amorphous InGaZnO4 (cooled at 270 K/ps), Ga atom (bonded to 4 O; 3.17 Å from the defect) at interstitial H (charge -1; as a hydroxyl; nearest metals Ga at 2.4 Å, In at 2.5 Å, Zn at 2.6 Å, In at 2.7 Å and Zn at 2.7 Å); LAK on r2SCAN geometries (remark: such values missed their lab check; a learned potential made the glass; it may ionize in a larger cell; metals trap two of the electrons, and in HSE06 such forms are almost never as stable as charge +1; includes a lasting rearrangement of the glass); C_Q(⁷¹Ga): 20.9 MHz
vanadium–iridium neutral-atom pair in isolation, lowest electronic state found, head-on collision, by centre-of-mass energy; scalar-relativistic CCSD(T) (remark: not checked against measurements; lacks spin-orbit coupling, which matters here); apsis of the collision at 1 eV: 1.574 Å; apsis of the collision at 3 eV: 1.526 Å; apsis of the collision at 10 eV: 1.419 Å; apsis of the collision at 30 eV: 1.266 Å; apsis of the collision at 100 eV: 1.053 Å
AlF3* on Al-terminated Al3Ta(110); rev-vdW-DF2 (remark: this method missed its lab check on binding energies); harmonic Gibbs free energy of adsorption at 10 Pa and 200 °C: -1.12 eV; harmonic Gibbs free energy of adsorption at 10 Pa and 300 °C: -0.86 eV; harmonic Gibbs free energy of adsorption at 10 Pa and 400 °C: -0.61 eV
I⁻ + CHClBr⁺ ion-pair channel of gas-phase CHClBrI under electron impact; ωB97M-V//ωB97X-D3(BJ) (remark: not checked against measurements); Eth (thermochemical, 0 K): 7.02 eV